Calculated properties

PET-OMat-S (machine-learned potential) predicts that the (010) surface of TiSi [Cmmm] (10.5 Å film) has a surface energy of 1.03 J/m².

PBE+rVV10L predicts that the (100) facet of Zn₂CdS₃ [I-4m2] (7.9 Å film) has an ionization potential of 5.98 eV.

GGA-PBEsol gives the (100) surface of rutile VO2 [P42/mnm] (11.3 Å film) a surface energy of 0.70 J/m².

GGA-PBE predicts that Al₂BaB₂O₇ [R32] has a mean electron effective mass of 0.54 electron masses.

PET-OMAD-S (machine-learned potential) predicts that Mo₂NbTaAs₈ [P1] has a volume of 17.1 Å³ per atom.

DFT-LDA gives a neutral Y vacancy in M'-YTaO4 [P2/c] (24-atom cell, from the pure elements) (remark: doubtful: it includes the strain energy of another functional's geometry) a formation energy of 15.57 eV.

GGA-PBE gives Pd on the Cu site (Pd_Cu) (6-fold site) in Cu₂AgNaBa₂O₄ [P-1] (1 in 6) a substitution energy of 0.98 eV.

DFT-LDA gives As substituting for Se (site 3 of 4) in Hf3TiSe8 [P2/m] (1 in 16) (remark: doubtful: it includes the strain energy of another functional's geometry) a substitution energy of 1.75 eV.